First-principles data

compound & space group & functional & total magnetic moment per atom [μB/atom] \\
\hline
orthorhombic perovskite sodium manganese trifluoride & - & r2SCAN+U & 0.00 \\
Al3 Ti2 Zn1 & Cmmm & r²SCAN & 0.00 \\
Al1 Li1 Si2 Th2 & Imm2 & r²SCAN & 0.00 \\
Li2InPb & Fm-3m & PBEsol & 0.00 \\
Bi1 Li1 Se2 & Fdd2 & r2SCAN+rVV10 & 0.00 \\
Ag1 Co1 F6 K2 & R-3 & r2SCAN+rVV10 & 0.00 \\
As1 Cu1 Pt1 S2 & Cmc21 & r²SCAN & 0.00 \\
Br3 Cs1 Si1 & R3m & r2SCAN+rVV10 & 0.00 \\
Cs1 Ge1 S5 Ta1 & P1 & r2SCAN+rVV10 & 0.00 \\
dicalcium silicide (Ca2Si) & P-3m1 & HSE06+D3 & 0.00 \\
Ga2 N4 Ti1 Zn1 & P-42m & r²SCAN & 0.00 \\
As2 P7 Sn12 & P3m1 & r²SCAN & 0.00 \\
gamma-vanadium dihydride & Fm-3m & PBEsol & 0.00 \\
Hf2 N3 Zn1 & R3m & PBEsol & 0.00 \\
Al1 Lu1 Pd2 & Fm-3m & r²SCAN & 0.00 \\
Cd1 Se3 Th1 & Cmcm & r2SCAN+rVV10 & 0.00 \\